Simulation summary

1. rhombohedral GeCl3 (space group R-3): r²SCAN+D4 volume 30.5 Å³/atom
2. monoclinic Be2LiKF6 (space group C2/c): r²SCAN+rVV10 volume 10.8 Å³/atom
3. trigonal PdTe5 (space group P-3m1): DFT (PBEsol) volume 27.3 Å³/atom
4. orthorhombic Ni2TiZrH6 (space group Amm2): r²SCAN+rVV10 volume 7.3 Å³/atom